Computed values

## Ag5Au2Te4 in C2/m
r2SCAN+rVV10 results
interband part of Im ε(ω) at a photon energy of 3 eV: 12
interband part of Im ε(ω) at a photon energy of 5 eV: 8.3

## CuInSeS in I212121
r²SCAN results
E(VB) − E(VB−1): 0.01 eV

## HgFeCl₁₄ in No. 5
r2SCAN+rVV10 results
electron DOS effective mass: 7.0 m_0
effective density of states for electrons at T = 300 K: 4.6e+20 cm⁻³
separation between the lowest conduction band and the next one of the same spin: 0.91 eV
m_h: 3.4 m_0
m*_DOS,h: 4.2 m_0
valence band effective density of states N_v at 300 K: 2.1e+20 cm⁻³

## Hf3Zr2Co2 in C2/m
r²SCAN results
calculated E_g (with SOC): 0.00 eV

## Ti₄MoC₄N in No. 166
r²SCAN results
2p-projected electron count per N site in the occupied bands: 4.2
mean energy of the filled nitrogen 2p states measured from the Fermi level: -5.08 eV

## TaCrZn in No. 166
r²SCAN results
average Ta Bader charge: 0.59 e
average Cr Bader charge: -0.15 e
average Zn Bader charge: -0.45 e

## ordered MoAs₁.₅P₀.₅ in No. 8
r²SCAN results
electronic density of states at the Fermi level N(E_F): 0.26 per eV per atom

## Sc₄Cu₃Zn in No. 47
r²SCAN results
mean atomic volume: 17.3 A^3/atom

## Ag₆(AsF₆)F₆ in No. 148
r²SCAN results
C11: 57.1 GPa
C12: 49.7 GPa
C13: 35.1 GPa
C33: 48.8 GPa
C44: 0.0 GPa
C14: 0.4 GPa

## KPuGeS₃ in No. 11
r2SCAN+rVV10 results
electron DOS effective mass: 3.5 m_0
effective density of states for electrons at T = 300 K: 1.6e+20 cm⁻³
separation between the lowest conduction band and the next one of the same spin: 0.00 eV
energy distance to the bottom of the conduction band of opposite spin: 0.03 eV
m_h: 15 m_0
m*_DOS,h: 10 m_0

## AmIBr in No. 62
r2SCAN+rVV10 results
valence band effective density of states N_v at 300 K: 1.3e+21 cm⁻³
valence-band separation E_v1 − E_v2 within the VBM spin channel: 0.00 eV
energy separation between the spin-up and spin-down valence-band maxima: 2.45 eV

## PtAuF₆ in No. 2
r²SCAN results
closest Pt–F contact distance: 1.93 angstrom
closest Au–F contact distance: 2.13 angstrom